Mg1 Ni2 O3 (C2/m, no. 12) was studied in MACE-MPA-0 (machine-learned potential), where its shear modulus (Hill average) equals 103.8 GPa, its Young's modulus (Hill average) equals 259.6 GPa, its highest zone-centre vibration of the computed cell equals 494.4 cm⁻¹, its energy relative to the Immm order equals -9.073 meV/atom, its Poisson's ratio (Hill average) equals 0.250 and its longitudinal speed of sound in a polycrystal equals 7.575 km/s. Within PET-MAD-S 1.6 (machine-learned potential), Au5 Cu3 (I4mm, no. 107) is found to have a shear modulus (Hill average) of 32.53 GPa, a Young's modulus (Hill average) of 90.04 GPa, an elastic constant C11 of 166.9 GPa, an elastic constant C12 of 113.0 GPa, an elastic constant C13 of 115.6 GPa and an elastic constant C33 of 145.2 GPa. Ni5 Zn1 (Cmmm, no. 65) was studied in SevenNet-0 (machine-learned potential), where its shear modulus (Hill average) equals 65.74 GPa, its Young's modulus (Hill average) equals 178.1 GPa, its Poisson's ratio (Hill average) equals 0.354, its longitudinal speed of sound in a polycrystal equals 5.728 km/s, its transverse speed of sound in a polycrystal equals 2.720 km/s and its elastic Debye temperature equals 407.4 K. Cu1 In1 Ir1 Ta1 (F-43m, no. 216) was studied in PET-OMat-S (machine-learned potential), where its shear modulus (Hill average) equals 33.44 GPa, its Young's modulus (Hill average) equals 94.76 GPa, its elastic constant C11 equals 196.9 GPa, its elastic constant C12 equals 186.2 GPa, its elastic constant C44 equals 87.44 GPa and its Poisson's ratio (Hill average) equals 0.417. Within PET-OMat-S+D3(BJ) (machine-learned potential), CsAgC2 (P42/mmc) is found to have a shear modulus (Hill average) of 9.60 GPa, a Young's modulus (Hill average) of 25.08 GPa, an elastic constant C11 of 132.1 GPa, an elastic constant C12 of 3.76 GPa, an elastic constant C13 of 3.89 GPa and an elastic constant C33 of 10.59 GPa. Within DFT (r2SCAN), Al2 As1 B1 P2 (I-4m2, no. 119) is found to have a shear modulus (Hill average) of 61.29 GPa, a Young's modulus (Hill average) of 152.7 GPa, an elastic constant C11 of 186.6 GPa, an elastic constant C12 of 33.66 GPa and an elastic constant C13 of 67.60 GPa. Ga1 Hf4 N2 Sc1 (P-6m2, no. 187) was studied in PET-OMat-S (machine-learned potential), where its shear modulus (Hill average) equals 73.18 GPa, its Young's modulus (Hill average) equals 184.8 GPa, its elastic constant C11 equals 237.4 GPa, its elastic constant C12 equals 70.90 GPa, its elastic constant C13 equals 79.99 GPa and its elastic constant C33 equals 230.6 GPa. Fe1 Hf2 Ir1 (P4/mmm, no. 123) was studied in MACE-MPA-0 (machine-learned potential), where its shear modulus (Hill average) equals 56.12 GPa, its Young's modulus (Hill average) equals 150.3 GPa, its elastic constant C11 equals 238.5 GPa, its elastic constant C12 equals 92.01 GPa, its elastic constant C13 equals 130.4 GPa and its elastic constant C33 equals 217.6 GPa. Within SevenNet-l3i5 (machine-learned potential), Mn2 P2 Sc1 (I4/mmm, no. 139) (remark: doubtful: it relaxed to a cell whose proportions differ from the given one's by over 8%) is found to have a shear modulus (Hill average) of 54.90 GPa, a Young's modulus (Hill average) of 147.0 GPa, an elastic constant C11 of 226.9 GPa, an elastic constant C12 of 151.7 GPa, an elastic constant C13 of 102.7 GPa and an elastic constant C33 of 208.9 GPa. Be1 Mg2 Se4 Sn1 (C2/m, no. 12) was studied in PET-OMat-S+D3(BJ) (machine-learned potential), where its shear modulus (Hill average) equals 28.88 GPa, its Young's modulus (Hill average) equals 75.36 GPa, its Poisson's ratio (Hill average) equals 0.305, its longitudinal speed of sound in a polycrystal equals 4.515 km/s, its transverse speed of sound in a polycrystal equals 2.393 km/s and its elastic Debye temperature equals 292.1 K. Within PET-OMAD-S+D3(BJ) (machine-learned potential), KBiSSe (R3m) (R3m order with 50% unlike pairs) is found to have a shear modulus (Hill average) of 24.29 GPa, a Young's modulus (Hill average) of 60.99 GPa, an elastic constant C11 of 77.68 GPa, an elastic constant C12 of 21.75 GPa, an elastic constant C13 of 28.63 GPa and an elastic constant C33 of 61.39 GPa. Sn1 Zr2 (Pnma, no. 62) was studied in PET-MAD-S 1.6 (machine-learned potential), where its shear modulus (Hill average) equals 45.92 GPa, its Young's modulus (Hill average) equals 120.3 GPa, its energy relative to the I4/mcm structure equals -36.49 meV/atom, its Poisson's ratio (Hill average) equals 0.309, its longitudinal speed of sound in a polycrystal equals 4.730 km/s and its transverse speed of sound in a polycrystal equals 2.485 km/s. Na2O (P42/mnm) was studied in DFT (LDA), where its shear modulus (Hill average) equals 20.07 GPa, its Young's modulus (Hill average) equals 52.89 GPa, its elastic constant C11 equals 54.01 GPa, its elastic constant C12 equals 46.85 GPa and its elastic constant C13 equals 33.99 GPa. C1 Ga1 Nb1 Ti1 (Pm, no. 6) was studied in PET-MAD-S 1.6 (machine-learned potential), where its shear modulus (Hill average) equals 107.5 GPa, its Young's modulus (Hill average) equals 262.1 GPa, its Poisson's ratio (Hill average) equals 0.219, its longitudinal speed of sound in a polycrystal equals 6.712 km/s, its transverse speed of sound in a polycrystal equals 4.027 km/s and its elastic Debye temperature equals 551.1 K. Within PET-OMAD-S (machine-learned potential), Al1 N3 Sc2 (Cmc21, no. 36) is found to have a shear modulus (Hill average) of 72.45 GPa, a Young's modulus (Hill average) of 189.4 GPa, a Poisson's ratio (Hill average) of 0.307, a longitudinal speed of sound in a polycrystal of 8.459 km/s, a transverse speed of sound in a polycrystal of 4.461 km/s and an elastic Debye temperature of 647.1 K. Within SevenNet-l3i5 (machine-learned potential), O1 Sc2 Zn1 (R-3m, no. 166) (lattice parameters set to MgSc2O values) is found to have a shear modulus (Hill average) of 51.06 GPa, a Young's modulus (Hill average) of 134.1 GPa, an elastic constant C11 of 244.8 GPa, an elastic constant C12 of 124.4 GPa, an elastic constant C13 of 59.44 GPa and an elastic constant C33 of 153.3 GPa.